Calculated properties

(210) Sc2Ir5GaB2 surface in P4/mbm
functional: r²SCAN
surface energy: 2.55 J/m2

(111) Ta4NiAl surface in P4/mcc, spin-unpolarized
functional: r²SCAN
surface energy: 2.79 J/m2

(001) Sc5ZrN4 surface in C2/m
functional: r2SCAN+rVV10
surface energy: 2.03 J/m2

TiGeSi in Cmcm, (041) surface
functional: r²SCAN
surface energy: 1.20 J/m2

(112) Zr2CoSi2 surface in C2/m
functional: r2SCAN+rVV10
surface energy: 2.43 J/m2

(010) Y2OsC2 surface in Pnma
functional: r2SCAN+rVV10
surface energy: 1.57 J/m2

(114) Lu2RhAl4Si2 surface in I4/mmm
functional: r²SCAN
surface energy: 1.41 J/m2

(10-1) Ta4Nb2C5 surface in C2/m
functional: r²SCAN
surface energy: 1.97 J/m2

Ga2Ti2O7 in P2/m, (10-1) surface
functional: r²SCAN
surface energy: 0.79 J/m2

(041) HfMoTc surface in Cmcm
functional: r²SCAN
surface energy: 2.90 J/m2

(010) PbSnS2 surface in Pmc21
functional: r2SCAN+rVV10
surface energy: 0.44 J/m2

(110) KLaS4 surface in P4/nbm
functional: r2SCAN+rVV10
surface energy: 0.48 J/m2

(101) Y2Rh2Zn surface in Immm
functional: r²SCAN
surface energy: 1.45 J/m2

(0001) nickel nitride surface in P6322, spin-unpolarized
functional: r²SCAN
surface energy: 2.01 J/m2

(10-14) CaNbN2 surface in R-3m
functional: r²SCAN
surface energy: 0.88 J/m2

(001) Pd5GaP surface in P4/mmm
functional: r²SCAN
surface energy: 1.42 J/m2

(11-2) double perovskite La2MgIrO6 surface
functional: r²SCAN
surface energy: 1.52 J/m2

(22-1) LiCa7V8O16 surface in C2/m
functional: r²SCAN
surface energy: 1.51 J/m2

(010) Ca2ScSbO6 surface in P21/c
functional: r²SCAN
surface energy: 1.52 J/m2

(010) CaCu6In6 surface in Immm
functional: r²SCAN
surface energy: 0.88 J/m2

Ga31O45(BO3) in P1, (110)-oriented surface
functional: r²SCAN
surface energy: 1.34 J/m2

(101) TaMoB surface in Cmcm
functional: r²SCAN
surface energy: 3.20 J/m2

(100) Ba16PrAg8Sc7O32 surface in I4/mmm
functional: r²SCAN
surface energy: 0.89 J/m2

(11-1) ZrTi4N surface in C2/c
functional: r²SCAN
surface energy: 2.18 J/m2

(141) Rb3InBi2 surface in Ibam
functional: r2SCAN+rVV10
surface energy: 0.28 J/m2

(211) Nb3Bi surface in Pm-3n
functional: r²SCAN
surface energy: 1.82 J/m2

(40-1) Sb2TeS6 surface in C2/m
functional: r2SCAN+D4
surface energy: 0.26 J/m2

Na2PdBr6 in P21/c, (111) surface
functional: r2SCAN+rVV10
surface energy: 0.27 J/m2

(110) Zr2TcTl surface in Fm-3m
functional: r²SCAN
surface energy: 1.29 J/m2

(100) Fe7Al surface in I4/mmm
functional: r²SCAN
surface energy: 2.43 J/m2

(100) La5Ge4 surface in Pnma
functional: r²SCAN
surface energy: 0.91 J/m2

(100) Pb24HfTi7O40 surface in P1
functional: r²SCAN
surface energy: 0.38 J/m2